DFT results

* Cs2CdGeSe4 (No. 15): r²SCAN+rVV10 shear modulus 8 GPa, Young's modulus 23 GPa
* CrO2 (chromium(IV) oxide) (No. 87): r2SCAN meta-GGA shear modulus 45 GPa, Young's modulus 121 GPa